Calculated properties

With optB88-vdW//rev-vdW-DF2, we obtain for the reaction MoO2(acac)2* → MoO2(CH3C(O)CHC(CH2)O)(acac)* + H* on Mo(321) precovered with 9.0 NH per nm² (1.67 nm² cell, acac: acetylacetonate) (remark: the same calculation in rev-vdW-DF2 missed its lab check on clean surfaces' barriers; the layer rearranges into a higher form than its reference, and a lower one may exist; the search may have missed a lower arrangement of the layer) a forward activation barrier from the adsorbed reactant of 0.50 eV and an E_a,app (from the gas-phase reactant) of -3.38 eV.
Calculations on the bond scission of adsorbed NH2 that gives NH* and H* on rhodium (100) with RPBE//rev-vdW-DF2 yield a forward activation barrier from the adsorbed reactant of 1.22 eV.